crystal; symmetry; functional; remark; net moment [μB/atom]
CrTi2O5; C2/c; r2SCAN meta-GGA; -; 0.25
NbMoO4; Cmmm; r2SCAN meta-GGA; -; 0.00
MgMoN2; P63/mmc; HSE06 hybrid DFT; -; 0.00
SrCu2O2; I41/amd; r2SCANh; -; 0.00
HoAs; Fm-3m; r2SCAN meta-GGA; 4f moments left out; 0.00
Cu2MgSiS4; Pmn21; HSE06 hybrid DFT; -; 0.00
Ti3MoRh; Cmcm; r2SCAN meta-GGA; the magnetic order is undecided; 0.00
Sr3Ga(BO3)3; R-3; r2SCAN meta-GGA; -; 0.00
Sc3P2; Pnma; GGA-PBEsol; -; 0.00
Cr2IrB2; Pnnm; r2SCAN meta-GGA; -; 0.06
SrCaPb6; P4/mmm; r2SCAN meta-GGA; -; 0.00
Ni5Al3; Cmmm; r2SCAN meta-GGA; -; 0.00
BaZn(CO3)2; R3; r2SCAN+rVV10; -; 0.00
Cd3Te2S; P3m1; r2SCAN+rVV10; -; 0.00
Ba3PbCl4F4; P4mm; r2SCAN meta-GGA; -; 0.00
RbZr5Te8; C2/m; r2SCAN+rVV10; -; 0.00
LiAg4F7; P1; r2SCAN meta-GGA; -; 0.00
YCo3Ni2; P6/mmm; r2SCAN meta-GGA; -; 0.96
NdFe4Al8; I4/mmm; r2SCAN meta-GGA; "4f moments left out; the magnetic order is undecided"; 0.57
α-Sr2Cu(BO3)2; -; r2SCAN+U; the magnetic order is undecided; 0.09
K2SrCd2O4; C2/m; r2SCAN meta-GGA; -; 0.00
InAsTe3; R3m; r2SCAN+rVV10; -; 0.00
ZnAl2Se2S2; C2; r2SCAN meta-GGA; -; 0.00
AuAsO4; C2/c; r2SCAN meta-GGA; -; 0.00
CaPb3Te4; R-3m; r2SCAN+rVV10; -; 0.00
Ca4AsCl5; Cmmm; r2SCAN meta-GGA; -; 0.00
NiTaO4; Cmmm; r2SCAN meta-GGA; -; 0.00
CaIn2O4; Fd-3m; r2SCAN+rVV10; -; 0.00
Nd3Ni2Al5; P4/mbm; r2SCAN meta-GGA; 4f moments left out; 0.00
zircon-type hafnium silicate; -; r2SCAN meta-GGA; -; 0.00
monoclinic vanadium sesquioxide; -; r2SCANh; -; 0.00
SrCaTe2; P-3m1; r2SCAN meta-GGA; -; 0.00